DFT results

HSE06 predicts that CuAgAl2S3Te (P1) (P1 chemical order, 50% hetero-pairs) has a formation enthalpy of -0.72 eV per atom.
HSE06 predicts that TiNb5NiPt (Pmm2) has a formation enthalpy of -0.33 eV per atom.
revTPSS gives Ba2HfOS3 (Immm) (remark: doubtful: it includes the strain energy of another functional's geometry) a formation enthalpy of -2.39 eV per atom.
MACE-MPA-0 (machine-learned potential) gives Sc2FeIn4Sn2 (I4/mmm) a formation enthalpy of -0.19 eV per atom.
LDA predicts that SrH2F4 (Fddd) (remark: doubtful: it includes the strain energy of another functional's geometry) has a formation enthalpy of -2.87 eV per atom.
r2SCAN gives Lu4AuCu2Ga (R-3m) a formation enthalpy of -0.54 eV per atom.
PBEsol predicts that MgHgZnS3 (Imm2) has a formation enthalpy of -0.81 eV per atom.
SOGGA gives BeHg3STe3 (Pmm2) (remark: doubtful: it includes the strain energy of another functional's geometry) a formation enthalpy of -0.14 eV per atom.